Calculated properties

According to DFT-r2SCAN, Zr3Au4Sn4 (space group Immm) has a ρ_calc of 10.77 g/cm3, an E_compound − E_competing phases of 226 meV/atom, a cohesive energy E_c of 4.24 eV atom⁻¹ and a density of states at the Fermi level of 0.48 per eV per atom.

According to DFT-r2SCAN, As3MgZn3 (space group Imm2, no. 44) has a ρ_calc of 5.00 g/cm3, an E_compound − E_competing phases of 82 meV/atom, a cohesive energy E_c of 2.40 eV atom⁻¹ and a density of states at the Fermi level of 0.36 per eV per atom.

According to DFT-HSE06, CdO3Po (space group R-3, no. 148) has a calculated E_g^dir of 3.39 eV.

At the DFT-r2SCAN level, Nb20O53W (space group P4/m, no. 83) shows a calculated energy gap of 1.6 eV.

At the r²SCAN+rVV10 level, Bi4S3Se3 (space group Pmc2_1, no. 26) shows an E_form of -0.4 eV atom⁻¹.

According to r²SCAN+rVV10, a BrC2K5N4(101) slab (space group I4/mmm, no. 139) (remark: may be polar) has an E_surf of 0.6 J m-2.

At the DFT-PBEsol level, Ge2Y3 (space group R-3, no. 148) shows an E_form of -0.9 eV atom⁻¹.

According to DFT-r2SCAN, a Ge9Li2Mg15Sc(331) slab (space group F222, no. 22) has a r2SCAN molecular adsorption energy of NH3 of -1.32 eV.

At the a hydrogen-like model (on r²SCAN's band mass) level, oxygen on the nitrogen site in Ca2NNaTe (space group Imma, no. 74) (remark: a hydrogen-like estimate) shows a dopant donor level below the CBM of 0.02 eV and a depth of the deepest CTL from the closest band edge of 0.02 eV.

At the the study of doping limits (r²SCAN, against HSE06's band edges) level, Ga3Li3N4 (space group R3m, no. 160) shows a p-type dopability limit above the valence band edge of 0.86 eV, an E_CBM − E_pin for n-type doping of 0.58 eV and a doping limit (lesser of n-type and p-type) of 0.58 eV.

At the DFT-r2SCAN level, a CuLi24P4Zn7(20-21) slab (space group P3m1, no. 156) shows an E_surf of 0.7 J m-2.

At the DFT-r2SCAN level, GeOs5Ti4 (space group P2_1/m, no. 11) shows a net magnetic moment μ of 0.0 μ_B/atom.

At the DFT-r2SCAN level, interstitial hydrogen in CoNi8 (space group I4/mmm, no. 139) shows a single-atom hydrogen binding energy in the host of -0.23 eV, a volume change on inserting one H atom of 2.2 Å3, a H-induced change in net cell magnetic moment (one atom added) of -0.37 μ_B and a net magnetic moment reduction caused by one added H atom of 0.37 μ_B.

According to DFT-r2SCAN, Ga5GeTi2 (space group P4_2/nnm, no. 134) has a volume of 15 Å3/atom.

At the DFT-r2SCAN level, Ge2La4N (space group I4/mmm, no. 139) shows a K_0 of 69 GPa.

According to DFT-HSE06, Mg9Ge2S8 (space group R3m) has a calculated E_g^dir of 1.66 eV and a calculated E_g^SOC of 1.07 eV.

At the DFT-r2SCAN level, N3OY4 (space group P4/mmm, no. 123) shows a volume of 14 Å3/atom.

At the DFT-r2SCAN level, Ta2Pt (space group P4/nmm) shows a K_0 of 229 GPa.

At the DFT-r2SCAN level, AlNi4RuTe2 (space group I4/mmm, no. 139) (remark: the magnetic order is undecided) shows a net magnetic moment μ of 0.0 μ_B/atom.

According to r²SCAN+U, CaMgMnO4 (space group Pmc2_1, no. 26) has a modulus of rigidity of 106 GPa and an E of 263 GPa.

According to DFT-r2SCAN, Ba2F5LaS (space group P4/nmm, no. 129) has a modulus of rigidity of 31 GPa and an E of 82 GPa.

At the DFT-r2SCAN level, Bi5O12Y3 (space group I-43m, no. 217) shows an E_form of -2.3 eV atom⁻¹.

According to DFT-r2SCAN, IrNi2Pt2 (space group P6_3/mmc, no. 194) has a modulus of rigidity of 104 GPa and an E of 273 GPa.

According to DFT-r2SCAN, MgMoO5Zn (space group C2/m, no. 12) has an E_form of -2.2 eV atom⁻¹.